1. thermal ALD of Ti5Si3 on Si/Ti-terminated Ti5Si3(0001) from TiCpCl3, then SiCl4, then H2, doses: 10 Pa for 2 s then 100 Pa for 10 s then 100 Pa for 10 s, with 5 s purges: a mean-field microkinetic model on RPBE//rev-vdW-DF2 (worse than guessing on published processes) (remark: this model missed its lab check; the model has no sink for the precursor's carbon, so any that stays limits growth; some by-products' volatility is assumed; etching; that may be false, as this functional puts deposition too far uphill; not yet steady) net Si loading per cycle at T = 300 °C -0.53 atoms/nm², net Ti loading per cycle at T = 300 °C -0.88 atoms/nm²